DFT results

According to r2SCAN+U, CuCr3O8 (C2/m) (at 300 K) has a median group speed of heat-carrying modes in the direction of poorest heat conduction of 1.6 km s⁻¹ and a median lifetime of phonons carrying heat along the worst-conducting direction of 2.7 ps.

At the DFT (r2SCAN) level, ZnAu2F8 (P2_1/c) (at a temperature of 300 K) shows a median phonon group velocity (heat-carrying modes, κ_max direction) of 1.2 km s⁻¹ and a median lifetime of heat-carrying phonons along the direction of highest thermal conductivity of 6.0 ps.

At the DFT (r2SCAN) level, Cu2O (I4_1/amd) (at a temperature of 300 K) shows a median phonon group velocity (heat-carrying modes, κ_max direction) of 2.4 km s⁻¹ and a median lifetime of heat-carrying phonons along the direction of highest thermal conductivity of 0.71 ps.

At the DFT (r2SCAN) level, RbGdO2 (R-3m) (at a temperature of 600 K) shows a median group speed of heat-carrying modes in the direction of poorest heat conduction of 1.7 km s⁻¹ and a median lifetime of phonons carrying heat along the worst-conducting direction of 5.4 ps.

At the r2SCAN+rVV10 level, BaSrGaGeN (P2_1/m) (at a temperature of 300 K) shows a median group speed of heat-carrying modes in the direction of poorest heat conduction of 1.4 km s⁻¹ and a median lifetime of phonons carrying heat along the worst-conducting direction of 18 ps.

At the r2SCAN+rVV10 level, Sc2CF2 (R-3m) (at a temperature of 600 K) shows a median group speed of heat-carrying modes in the direction of poorest heat conduction of 2.0 km s⁻¹ and a median lifetime of phonons carrying heat along the worst-conducting direction of 6.7 ps.

According to DFT (r2SCAN), CuV3O8 (P-1) (at 300 K) has a median phonon group velocity (heat-carrying modes, κ_max direction) of 2.5 km s⁻¹ and a median lifetime of heat-carrying phonons along the direction of highest thermal conductivity of 10 ps.

According to r2SCAN+rVV10, Ba2ZnBiAs (P2_1/m) (at a temperature of 300 K) has a median group speed of heat-carrying modes in the direction of poorest heat conduction of 1.0 km s⁻¹ and a median lifetime of phonons carrying heat along the worst-conducting direction of 15 ps.